Simulation summary

gaseous HfCpCl⁻, doublet, anion of: chloro(cyclopentadienyl)hafnium by ωB97X-D3(BJ) → zero point energy (ZPE) 2.270 eV
gaseous BeS, name: beryllium monosulfide by ωB97X-D3(BJ) → zero point energy (ZPE) 0.065 eV, vibrational frequency (harmonic) 1042 1/cm